{"compound": "Ti6AsSe8", "space_group": "R-3", "method": "r2SCAN meta-GGA", "magnetic moment [μB per atom]": 0.00}
{"compound": "TiNb2O4", "space_group": "C2/m", "method": "r2SCAN+U", "remark": "the magnetic order is undecided", "magnetic moment [μB per atom]": 0.13}
{"compound": "TaCO4", "space_group": "P1", "method": "r2SCAN+rVV10", "magnetic moment [μB per atom]": 0.00}
{"compound": "EuNb2V2", "space_group": "I4/mmm", "method": "r2SCAN meta-GGA", "magnetic moment [μB per atom]": 0.00}
{"compound": "Zn3PtO5", "space_group": "P6_3/mmc", "method": "r2SCAN meta-GGA", "magnetic moment [μB per atom]": 0.00}
{"compound": "CoRhSi", "space_group": "Cmcm", "method": "r2SCAN meta-GGA", "magnetic moment [μB per atom]": 0.00}
{"compound": "Ti3Mn3Sn2", "space_group": "Pn-3m", "method": "r2SCAN meta-GGA", "magnetic moment [μB per atom]": 0.72}
{"compound": "caesium oxide (Cs2O)", "space_group": "P-3m1", "method": "r2SCAN+rVV10", "magnetic moment [μB per atom]": 0.00}
{"compound": "VMn", "space_group": "Pm-3m", "method": "r2SCAN meta-GGA", "magnetic moment [μB per atom]": 0.10}
{"compound": "silicon arsenide (SiAs)", "space_group": "Fd-3m", "method": "r2SCAN meta-GGA", "magnetic moment [μB per atom]": 0.00}
{"compound": "CdGa2O2", "space_group": "P-3m1", "method": "r2SCAN meta-GGA", "magnetic moment [μB per atom]": 0.00}
{"compound": "Ti2S", "space_group": "P-62m", "method": "r2SCAN meta-GGA", "remark": "the magnetic order is undecided", "magnetic moment [μB per atom]": 0.08}
{"compound": "Ba3Sr6La6Al6Re4O35", "space_group": "Immm", "method": "HSE06 hybrid DFT", "remark": "the magnetic order is undecided", "magnetic moment [μB per atom]": 0.00}
{"compound": "Ba2CuCoN2", "space_group": "P21/c", "method": "r2SCAN meta-GGA", "remark": "the magnetic order is undecided", "magnetic moment [μB per atom]": 0.00}
{"compound": "NiGeO3", "space_group": "R-3", "method": "r2SCAN+U", "magnetic moment [μB per atom]": 0.00}
{"compound": "MnFeAs2", "space_group": "Pmc21", "method": "r2SCAN meta-GGA", "magnetic moment [μB per atom]": 0.00}
{"compound": "V2Mo2C3", "space_group": "C2/m", "method": "r2SCAN meta-GGA", "magnetic moment [μB per atom]": 0.00}
{"compound": "RbNdTa2O6", "space_group": "P4mm", "method": "r2SCAN meta-GGA", "remark": "4f moments left out", "magnetic moment [μB per atom]": 0.00}
{"compound": "Zr3CO4", "space_group": "Cmcm", "method": "r2SCAN+rVV10", "magnetic moment [μB per atom]": 0.00}
{"compound": "NdFeTe3", "space_group": "Pnma", "method": "HSE06+D3", "remark": "4f moments left out", "magnetic moment [μB per atom]": 0.62}
{"compound": "Li2CoO2", "space_group": "Ibca", "method": "r2SCAN+U", "magnetic moment [μB per atom]": 0.00}
{"compound": "TiCo5Bi", "space_group": "P-3", "method": "r2SCAN meta-GGA", "remark": "the magnetic order is undecided", "magnetic moment [μB per atom]": 1.06}
{"compound": "K2BC3N3", "space_group": "Fdd2", "method": "r2SCAN meta-GGA", "magnetic moment [μB per atom]": 0.00}
{"compound": "Bi3NbO5", "space_group": "Pmn2_1", "method": "r2SCAN+rVV10", "magnetic moment [μB per atom]": 0.00}
{"compound": "Cs2NiFeO4", "space_group": "P21", "method": "r2SCAN+U", "magnetic moment [μB per atom]": 0.00}
{"compound": "Ba2ScCrN4", "space_group": "Pca2_1", "method": "r2SCAN meta-GGA", "magnetic moment [μB per atom]": 0.12}
{"compound": "MgNi3CoMnO7", "space_group": "C2/m", "method": "HSE06 hybrid DFT", "magnetic moment [μB per atom]": 0.31}
{"compound": "Sr5As2S2", "space_group": "P-4m2", "method": "r2SCAN meta-GGA", "magnetic moment [μB per atom]": 0.00}
{"compound": "LiBaCl3", "space_group": "Pnma", "method": "r2SCAN0", "magnetic moment [μB per atom]": 0.00}
{"compound": "Ti2V3P5", "space_group": "Pmma", "method": "r2SCAN+rVV10", "magnetic moment [μB per atom]": 0.00}
{"compound": "Mn5Co2Al", "space_group": "Pmn2_1", "method": "r2SCAN meta-GGA", "magnetic moment [μB per atom]": 0.00}
{"compound": "wurtzite lanthanum nitride", "method": "r2SCAN meta-GGA", "magnetic moment [μB per atom]": 0.00}